We ran DD-PBE0 on Cl on O's site in amorphous InGaZnO4 of low density (4.75 g/cm³) (at an O site originally bonded to Ga at 1.88 Å, Zn at 2.01 Å, In at 2.26 Å, In at 2.45 Å) (remark: a learned potential made the glass; not checked against measurements; one site in one model) and found that its (+1/−1) charge transition level below the CBM is 0.62 eV. When the band of the Ti-F stretch of F bonded to Ti (one mode per cell) on fluorinated anatase TiO2(101), with 5.2 terminal F and 5.2 bridging F per nm² (1.2 nm² cell) is calculated with DFT (PBEsol) (remark: such values missed their lab check in r2SCAN+rVV10), the harmonic normal-mode frequency is 773 cm⁻¹. We ran r2SCAN on r2SCAN+rVV10 geometries on a Cl atom (bonded to Si; accepting an H bond from O; one of 3 alike) of intact adsorbed SiCl4 on HfO2 (amorphous, 6.7 surface OH per nm²) (coverage 0.84 per nm²) (remark: one small patch, and a learned potential made the glass; at best metastable, as a reacted form is lower) and found that its ground-state Bader charge of Cl is -0.74 e, its atoms-in-molecules (AIM) charge on Cl with the core vacancy present and its charge counted is 0.01 e, its ΔN_Bader of the adsorbate (core-hole state minus ground state, overestimates charge transfer) is 0.15 and its full span of initial-state Cl 2p3/2 XPS shifts within the set of like atoms (highest − lowest) is 0.25 eV. We ran DFT (r2SCAN) on a substrate-free layer, 0.43 nm thick, parallel to the (0001) plane of hexagonal tungsten monocarbide (WC) [#187] (3 atomic layers, both faces W-terminated, 300 K, current along [11-20]) (remark: not checked against measurements) and found that its ballistic conductance divided by width (Gb/W) is 2.64 G₀/nm, its ballistic electrical conductance divided by cross-section area is 0.480 ×10¹⁵ S/m², its ballistic conductance per area normalized to the bulk value is 1.81 and its conductivity relative to bulk at the same constant relaxation time is 2.10. We ran BEEF-vdW on rescaled rev-vdW-DF2 geometries on a single Br-for-Rh substitution in the uppermost atomic plane of Rh(111) (Br relaxes off the site) (remark: the same calculation in rev-vdW-DF2 missed its lab check on pure metals; metastable, as the impurity lies lower away from the site) and found that its incorporation energy of Br in place of Rh (Br supplied by gaseous HBr minus ½ H2, displaced atom going to crystalline Rh) is -0.29 eV and its segregation energy E_seg with respect to the same type of site at a depth of 4.3 Å (negative if this site is favoured) is -3.50 eV. We ran r2SCAN+rVV10 on one adsorbed Mo atom on an Ti(0001) substrate (remark: this method missed its lab check on metal adatoms; functionals disagree on its spin) and found that its adatom adsorption energy E_ads (gas-phase atom as zero, negative if bound) is -4.050 eV. When the wet-etch step in which HCl in water breaks the Ge-O bond of the GeO2 cluster model GeCl3-OGeH3 (3 further explicit waters, etchant at 1 mol/L, its parts already together, associative path) is calculated with PBE0-D3(BJ)/SMD//B3LYP-D4 (remark: this method missed its lab check), the G(product complex) − G(separated reactants) at 25 °C is 31.7 kJ/mol. We ran RPBE//r2SCAN+rVV10 on the reaction AsH2C(CH3)3(g) → AsHC(CH3)3* + H* (dissociative adsorption) at the two atoms of one dimer (bare Ge and bare Ge) on clean Ge(001)-2×1 (2.56 nm² cell) (remark: not checked against measurements) and found that its pre-reaction adsorption energy, negative when bound is -0.27 eV and its E(product) − E(separated reactants) is -0.65 eV.